First-principles data

r2SCAN+rVV10 predicts that Mg3MnTe4 (Pmn21) has a calculated density of 4.03 g cm⁻³, an energy relative to the most stable decomposition products of 14 meV per atom and an atomization energy per atom of 3.27 eV per atom.